* Sr2InNbO6 in P21/c, (112) surface: r²SCAN (remark: perhaps lowered by a distortion) γ_surf 1.26 J/m²
* ScZnIn in P6₃mc, No. 186: r²SCAN volume per atom 20.1 A^3/atom
* stannite CuZn₂GaS₄: r2SCANh theoretical minimum direct band gap 2.51 eV, theoretical SOC-corrected band gap 2.50 eV, density 4.27 g/cm³, energy above the convex hull of competing phases 2 meV/atom
* Ba₃Al₂Sn₂ in Immm, No. 71: r2SCAN+rVV10 shear modulus 22 GPa, modulus of elasticity in tension 55 GPa
* ScRhH₃ in Pm3̄m, No. 221: r²SCAN density 5.75 g/cm³, energy above the convex hull of competing phases 105 meV/atom, cohesive energy of the solid 3.81 eV atom⁻¹, density of states at the Fermi level 0.42 per eV per atom
* Pd₈Ge₂Si (401̄) surface in C2/m, No. 12: r²SCAN work function φ 4.58 eV
* Sr₄MnTi₃O₁₂ in Im3̄m, No. 229: Boltzmann equation in the hybrid HSE06 mean relative phonon linewidth at 300 K (BTE, HSE06) 3.97 %
* Na₂ZnGeO₄ in Pc, No. 7: HSE theoretical band-gap energy 4.54 eV
* ThNbC2 in Pnma: r2SCAN+rVV10 total magnetic moment per atom 0.00 μ_B/atom
* Ag₂CdSnSe₃S in Pc, No. 7: HSE theoretical minimum direct band gap 1.16 eV
* Al₂TeS₂ in I4₁md, No. 109: r2SCAN+rVV10 hydrostatic piezoelectric coefficient dh 1.4 pC/N, lowest principal piezoelectric d coefficient (E ∥ polar axis) -2.4 pC/N, largest shear piezoelectric strain constant 5.4 pC/N, maximum thickness-shear electromechanical coupling coefficient k² 1.1 %
* Sr₂ZnAl₇ in P4mm, No. 99, spin-orbit: if heavy: r²SCAN r2SCAN resistivity of a square wire of width 8 nm at 300 K, including any spin-orbit correction 32.9 μΩ·cm
* ZnGa₂SnP₄ in I4̄2m, No. 121: an optimally tuned hybrid (PBE-based) tuned short-range Fock exchange fraction α 22.2 %, mean-square spread of the Wannier orbital chosen for optimal tuning 3.51 Å²
* Sc4GeS2 in Cmcm: r²SCAN mean interband contribution to Im ε between 800 and 2500 nm 25.5, mean absorption cross section per unit volume of a small sphere in water at wavelengths from 700 to 1350 nm 9.1 μm² per μm³, mean absorption cross section per unit volume of a small sphere in water at wavelengths from 400 to 700 nm 18.6 μm² per μm³
* Ag₂AsSe₃ in Imm2, No. 44: Meep, on r2SCAN+rVV10 contrast of the reticle's dense line/space pattern 98.8 %, reticle-induced offset in best focus between two pitches 6.3 nm
* olivine MgFeSiO₄: r2SCAN+U volume per atom 10.7 A^3/atom
* SrRu₂O₈ in R3̄, No. 148: r²SCAN volume per atom 15.9 A^3/atom
* Ni₅ZrO₄(BO₃)₂ in Pmc2₁, No. 26: r2SCAN+U, with HSE06's ε∞ static dielectric constant 12.2
* HoIrSi₂ in Cmcm, No. 63: r2SCAN, for the best-conducting or the mean polarisation (remark: above a zero of ε1 at 3.22 eV that is too damped to count) energy of the lowest-lying plasmon mode for the most conducting or the mean polarization 18.67 eV
* Y₂TeSe₂ in Immm, No. 71: HSE06+D3 theoretical minimum direct band gap 2.45 eV, density 5.10 g/cm³, energy above the convex hull of competing phases 80 meV/atom
* gallium monosulfide (GaS) in R3̄m, No. 166: r2SCAN+rVV10 enthalpy of formation -0.77 eV atom⁻¹ [expt.: GaS (P63/mmc): formation enthalpy = -50 kcal/mol, or -1.08 eV/atom (298 K)]
* MgIrO₄ in P2/c, No. 13, double counting: following, bands: r2scan, kelvin: 600, wavelength: 633: r2SCAN+DMFT at 600 K with a U on the anions (remark: as a metal, which may be false) paramagnetic gap from the DMFT optics calculation 0.0 eV, DMFT reflectance at 633 nm 9 %, absorption coefficient at a wavelength of 633 nm from dynamical mean-field theory 6.3 per μm, ∫σ_DMFT(ω)dω/∫σ_band(ω)dω for ħω below 0.5 eV 91 %, solar absorptance αs of the smooth metallic surface (DMFT) 68 %, DMFT luminous transmittance of a 10 nm thick metallic film 75.5 %
* FeSi₄P₄ in P1, No. 1, temperature: 900, carriers: holes, doping: 19: r²SCAN second-best-axis μp at 900 K computed with AMSET 6 cm² V⁻¹ s⁻¹, ratio of POP to total scattering rate for holes in the pristine crystal at T = 900 K 86 %, intrinsic hole–polar-phonon scattering rate at 900 K 90.7 per ps, AMSET carrier mobility at a p-type doping level of 10¹⁹ cm⁻³ and T = 900 K 5 cm² V⁻¹ s⁻¹, AMSET electrical conductivity at 900 K for a hole concentration of 10¹⁹ cm⁻³ 8 S/cm, maximum p-type power factor along the best axis at 900 K from AMSET 40.1 μW/(cm K²)
* 1T-HfSe2 in P-3m1, temperature: 300: Boltzmann equation in the hybrid HSE06+D3 orientationally averaged κph at T = 300 K from the BTE with HSE06 force constants 9.29 W/m-K, HSE06 Boltzmann-transport lattice thermal conductivity κl along the poorest-conducting direction at 300 K 3.18 W/m-K, anisotropy factor κ_lat(max)/κ_lat(min) at T = 300 K from the BTE with the HSE06 hybrid functional 3.88, mean relative phonon linewidth at 300 K (BTE, HSE06) 2.19 %, relative coherence contribution to the lattice thermal conductivity at 300 K (BTE, HSE06) 0.76 %
* Li₂Sr₂Zn in Immm, No. 71: Meep, on r2SCAN+rVV10 extinction ratio of the wire-grid polariser at a wavelength of 365 nm 7.5 dB, wire-grid transmittance T at λ = 365 nm 49 %
* ScMg₂Sn in P4/mmm, No. 123: the bands' velocities (r2SCAN, with PBEsol's spin-orbit correction) bare plasma frequency from the r2SCAN functional, after any correction for spin-orbit effects 4.58 eV
* ceric molybdate (CeMo₂O₈) in P3̄m1, No. 164: r2SCAN+D4 total magnetic moment per atom 0.00 μ_B/atom
* Sr₂GeTe₂S₂ in P2₁/m, No. 11: r2SCAN+rVV10 bulk modulus B0 36 GPa
* KBiCu2S3 in P-1: r²SCAN shear modulus 16 GPa, modulus of elasticity in tension 41 GPa
* wurtzite-derived zinc silicon nitride: HSE smallest HSE06 direct gap between the first and second conduction bands near the band edge (up to 5 eV) 1.86 eV
* KZn₄P₃ in R3̄m, No. 166: HSE HSE06 Fermi surface complexity factor for electrons 15.9, smallest principal electron effective mass (HSE06) 0.23 m₀, effective mass m* of electrons along the axis of largest mass from the HSE06 hybrid functional 2.20 m₀, minimum same-k energy spacing from the lowest conduction band to the next near the conduction band minimum in HSE06 0.73 eV, assured electron complexity factor (HSE06) 15.88, assured electron DOS mass mde calculated with the HSE06 hybrid functional 2.08 m₀
* CaLaMgTaO₆ in P2₁, No. 4: HSE theoretical band-gap energy 6.03 eV